Simulation summary

Cd at the (10-12)[1-210] symmetric tilt grain boundary in hcp Ti, substituting for Ti 1.4 Å from the boundary plane, one solute atom per 0.81 nm²
functional: r²SCAN
remark: this method missed its lab check; the host has moments that may be an artifact
segregation energy from a substitutional site in bulk Ti (negative if bound): -0.14 eV